[DD-PBE0 on HSE06 geometries] wurtzite ZnO (P63mc), Co on Zn's site, charge 0, spin 3/2, about C3v symmetry, nucleus: Co with 4 O at 1.97 to 1.99 Å, part of the defect and with the most spin (remark: transition-metal guests' couplings missed their lab check; the orbital term is left out, and may be large): ⁵⁹Co isotropic hyperfine parameter a = -145 MHz, ⁵⁹Co anisotropic HFCC T (A∥ = a_iso + 2T) = -3.31 MHz